We ran vdW-DF-C09 on Br1 F3 (space group Cmc2$_{1}$, no. 36) (remark: doubtful: it relaxed to a cell whose proportions differ from the given one's by over 8%) and found that its hole effective mass (harmonic mean over directions) is 1.643 m_0.
When Al1 Co1 Ru1 Ta1 (space group P4mm, no. 99) is calculated with DFT-PBEsol (remark: without LO-TO splitting), the highest Γ-point phonon frequency is 374 cm⁻¹.
We ran DFT-PBE on ordered Zr$_{0.5}$Ti$_{0.5}$O$_{2}$ (space group Pmn2$_{1}$, no. 31) (under uniaxial strain of +1% in the [100] direction) and found that its longest Zr bond length in the first coordination shell is 2.112 Å and its average strain perpendicular to the loading direction is -0.340 %.
We ran PBE+D3(BJ) on hexagonal GaS ((0001) in-plane biaxial strain of +3%) and found that its ε$_{⊥}$ (normal to the (0001) plane) is -1.590 %.
We ran DFT-PBEsol on Hf1 O8 Ti2 V1 (space group P2/m, no. 10) and found that its maximum atom-resolved spin moment is 0.949 Bohr magnetons.
When ZnSnS2 (space group R-3m) is calculated with DFT-PBEsol (remark: doubtful), the density of electronic states g(E) within roughly 0.2 eV on either side of the Fermi level is 0.093 states/eV per atom.
We ran r2SCAN+rVV10 on Hf1 O4 Sn1 (space group P4/mmm, no. 123) and found that its calculated min. direct gap is 1.519 eV.
When Ga1 In1 O6 Sc2 (space group R3, no. 146) is calculated with MACE-MPA-0 (machine-learned potential), the average volume per atom is 11.8 Å3/atom.
When Zn6WTeN8 (space group Pm) (-1.2% uniaxial strain along [001]) is calculated with DFT-PBEsol, the a is 5.355 Å, the b is 6.558 Å, the lattice parameter c is 5.582 Å, the density is 6.910 g/cm^3, the average distance from each atom to its closest neighbor is 1.954 Å and the shortest center-to-vertex distance in the N coordination polyhedron is 1.870 Å.
When Cu2InGaO4 (space group P-3m1) (-2.4% uniaxial strain along [1-100]) is calculated with DFT-PBEsol, the strain energy E$_{s}$ is 3.341 meV atom⁻¹ and the σ (uniaxial, tension positive) is -3.422 GPa.
We ran MS2 on Hf1 Sc1 (space group Cmmm, no. 65) and found that its average volume per atom is 22.7 Å3/atom.
We ran DFT-PBE on Ge1 In2 O7 Sn1 (space group Cm, no. 8) and found that its ΔH$_{f}$ is -1.56 eV per atom.
We ran PET-MAD-S 1.6 (machine-learned potential) on As4 B1 Ta1 Zn2 (space group I$\bar{4}$, no. 82) and found that its ΔH$_{f}$ is -0.03 eV per atom.
We ran DFT-HSE06 on As1 Ga1 In1 P1 (space group Cm, no. 8) and found that its calculated min. direct gap is 0.834 eV.
When V3WSi8 (space group Immm) is calculated with MACE-MPA-0 (machine-learned potential), the lowest q = 0 optical phonon frequency ν$_{opt}$ (minus sign if imaginary) is 138.5 cm⁻¹.
We ran DFT-PBEsol on Ag2 I1 In1 N2 (space group I$\bar{4}$m2, no. 119) (+1.5% biaxial (001) strain at constant perpendicular cell length) and found that its average distance from each atom to its closest neighbor is 2.367 Å, its shortest center-to-vertex distance in the I coordination polyhedron is 3.055 Å and its longest I bond length in the first coordination shell is 3.055 Å.